Computed values

| Compound | System | Method | Remark | Result |
|---|---|---|---|---|
| adsorbate-free Ta (110) facet | surface Ta atom (bonded to H and 10 Ta, and to 2 Si of the adsorbate; 0.1 Å above the adsorbate-free surface's top heavy atom) beside reacted trisilylamine (split into H3NSi3 (on Ta) and 6 × H (on Ta)), θ = 0.81 nm⁻² | PBEsol ΔSCF on r²SCAN+rVV10 geometries | its lab check passed, but had no case like this; other products may be lower | core-level Ta 4f7/2 binding energy (from the Fermi level, calibrated to one measured line) 21.94 eV; core-level Ta 4f7/2 binding-energy shift (relative to the substrate's own line) 0.37 eV |
| bare θ-TaN(0001), ending in Ta | surface Ta atom (bonded to 3 N and H, and to C and Si of the adsorbate; level with the adsorbate-free surface's top heavy atom; one of 2 alike) beside reacted SiMe3Cl (split into C2H6Si (on Ta), CH3 (on Ta) and Cl (on Ta)), θ = 1.12 nm⁻² | RPBE ΔSCF on r²SCAN+rVV10 geometries | its lab check passed, but had no case like this; the surface is metastable, as it has a lower form; its calibration, in a metal, may not carry over; other products may be lower | core-level Ta 4f7/2 binding energy (from the Fermi level, calibrated to one measured line) 22.69 eV |